First-principles data

compound; space group; theory; result
orthorhombic GdPd2Si; Pnma, #62; r²SCAN; "shear modulus G 47.1 GPa; elastic modulus 126 GPa; Poisson's coefficient ν 0.34; ρ_calc 9.28 g/cc; modulus of hydrostatic compression 131 GPa; elastic anisotropy index Aᵁ 0.20"
tetragonal Cu4In; I4/m, #87; r²SCAN; "shear modulus G 24.5 GPa; elastic modulus 69.3 GPa; Poisson's coefficient ν 0.41; ρ_calc 9.17 g/cc; modulus of hydrostatic compression 132 GPa; elastic anisotropy index Aᵁ 22"
tetragonal MgPd5Al; P4/mmm, #123; r²SCAN; "interband contribution to ε_2 at 3 eV 11; interband contribution to ε_2 at 5 eV 4.6"
tetragonal Y2BiSb; I4_1/amd, #141; r²SCAN+rVV10; "band center ε_5s − E_F of occupied Sb states -9.23 eV; Sb 5p orbital occupancy per atom 3.9; band center ε_5p − E_F of occupied Sb states -2.36 eV"
monoclinic WFePt6; C2/m, #12; r²SCAN; "W 5d orbital occupancy per atom 4.8; band center ε_5d − E_F of occupied W states -3.82 eV; Fe 3d orbital occupancy per atom 6.4; band center ε_3d − E_F of occupied Fe states -4.01 eV; Pt 5d orbital occupancy per atom 8.9; band center ε_5d − E_F of occupied Pt states -3.81 eV"
tetragonal Zr2Ru5AlSi2; P4/mbm, #127; r²SCAN; "magnitude of C_Q(Al) 3.41 MHz; position of the highest-frequency peak in the aluminum NQR spectrum 1.02 MHz; electric field gradient (EFG) V_zz at silicon nuclei 0.63 ×10²¹ V/m²; (V_xx − V_yy)/V_zz at the Si site 0.04"
tetragonal BaPtAuZn2; I4mm, #107; r²SCAN; "ω_p 5.01 eV; Fermi velocity v_F (rms) 7.00 ×10⁵ m/s; ρ_0λ product 14.9 ×10⁻¹⁶ Ω m²; lowest plasma frequency ω_p 4.75 eV; plasma frequency along the direction where it is highest 5.14 eV; ρλ along the most favorable axis 14.2 ×10⁻¹⁶ Ω m²"
rhombohedral CaRu3O12; R3c, #161; HSE06; "highest Ru on-site moment magnitude within atom-centered spheres 0.26 Bohr magnetons; highest O on-site moment magnitude within atom-centered spheres 0.10 Bohr magnetons"
orthorhombic LaNi2AsN; Cmcm, #63; r²SCAN; "magnitude of C_Q(Ni) 16.3 MHz; position of the highest-frequency peak in the nickel NQR spectrum 8.87 MHz; electric field gradient (EFG) V_zz at arsenic nuclei -2.84 ×10²¹ V/m²; (V_xx − V_yy)/V_zz at the As site 0.50; magnitude of C_Q(As) 21.3 MHz; position of the highest-frequency peak in the arsenic NQR spectrum 11.1 MHz"
orthorhombic Sc3IrCu; Cmcm, #63; r²SCAN; "interband contribution to ε_2 at 3 eV 8.0; interband contribution to ε_2 at 5 eV 11"
YMg2Rh3; P-3m1; r²SCAN; B_0 121 GPa
monoclinic ordered CsSe0.5S0.5; P2_1/c, #14; r²SCAN+rVV10; ΔE_f -1.13 eV atom⁻¹